First-principles data

hexagonal molybdenum(IV) telluride, substitutional H impurity at the Te site (H_Te) / DD-RSH-CAM / nearest-neighbor H-Mo distance (charge state +1) 2.08 Å / hydrogen displacement from the lattice site in the +1 charge state 0.94 Å / nearest-neighbor H-Mo distance (charge state 0) 1.89 Å / hydrogen displacement from the lattice site in the 0 charge state 1.08 Å / nearest-neighbor H-Mo distance (charge state -1) 1.94 Å / hydrogen displacement from the lattice site in the -1 charge state 1.07 Å